Computed values

We ran r²SCAN+rVV10 on bis(cyclopentadienyl)dimethylhafnium adsorbed on a full inhibitor layer of butanal (bound by butanal → C4H7O* + ½ H2; 3.8 per nm²) on clean (0001) facet of Ru (supercell area of 1.57 nm²) and found that its min. d(H···H) between adsorbate and inhibitor is 2.19 angstrom, its vertical distance of the precursor's Hf above the undisturbed layer's highest heavy atom is 2.5 angstrom and its net Bader charge of the adsorbed molecule is 0.01 e.
We ran r²SCAN+rVV10 on bis(N,N'-diisopropylacetamidinato)manganese adsorbed on a full inhibitor layer of aniline (bound by aniline → C6H6N* + ½ H2; 4.5 per nm²), less one molecule per cell, on TiN (100), bare (supercell area of 1.78 nm²) and found that its min. d(H···H) between adsorbate and inhibitor is 2.11 angstrom, its vertical distance of the precursor's Mn above the undisturbed layer's highest heavy atom is 2.9 angstrom and its net Bader charge of the adsorbed molecule is -0.01 e.
We ran r²SCAN+rVV10 on tetrakis(dimethylamido)hafnium adsorbed on a full inhibitor layer of (dimethylamino)dimethyl(octyl)silane (bound by SiMe2(nOct)(NMe2) + H* → SiC10H23* + C2H7N; 2.8 per nm²) on amorphous SiO2 with 4.1 OH/nm² (supercell area of 1.45 nm²) (remark: one patch of a glass that a learned potential made; the slab has a lower form) and found that its min. d(H···H) between adsorbate and inhibitor is 2.26 angstrom, its vertical distance of the precursor's Hf above the undisturbed layer's highest heavy atom is -0.8 angstrom and its net Bader charge of the adsorbed molecule is 0.02 e.
We ran r²SCAN+rVV10 on dimethylbis(methylcyclopentadienyl)hafnium adsorbed on a full inhibitor layer of acetylacetone (enol) (bound by Hacac → C5H7O2* + ½ H2; 2.7 per nm²) on clean (110) facet of W (supercell area of 1.48 nm²) and found that its min. d(H···H) between adsorbate and inhibitor is 2.02 angstrom, its vertical distance of the precursor's Hf above the undisturbed layer's highest heavy atom is 3.7 angstrom and its net Bader charge of the adsorbed molecule is 0.00 e.
When tetrakis(dimethylamido)hafnium adsorbed on a full inhibitor layer of CF3C2H4SH (bound by CF3C2H4SH + OH* → C3H4SF3* + H2O; 3.3 per nm²) on amorphous HfO2 with 6.7 OH/nm² (supercell area of 1.19 nm²) is calculated with r²SCAN+rVV10 (remark: one patch of a glass that a learned potential made), the min. d(H···H) between adsorbate and inhibitor is 2.03 angstrom, the vertical distance of the precursor's Hf above the undisturbed layer's highest heavy atom is 0.1 angstrom and the net Bader charge of the adsorbed molecule is 0.03 e.
We ran r²SCAN+rVV10 on bis(2,4-dimethylpentadienyl)ruthenium adsorbed on a full inhibitor layer of butanethiol (bound by BuSH → C4H9S* + ½ H2; 6.1 per nm²), less one molecule per cell, on clean (111) facet of Cu (supercell area of 1.48 nm²) and found that its min. d(H···H) between adsorbate and inhibitor is 2.21 angstrom, its vertical distance of the precursor's Ru above the undisturbed layer's highest heavy atom is 2.8 angstrom and its net Bader charge of the adsorbed molecule is 0.02 e.